| Crystal | Space group | Functional | Remark | Result |
|---|---|---|---|---|
| TaAu2Pd | Pmmn | DFT-PBEsol | doubtful: two programs disagree under PBEsol | n at 589 nm 4.062 |
| PuF3 | P63/mmc | PBE0-1/3 | - | net magnetic moment μ 1.25 μ_B/atom |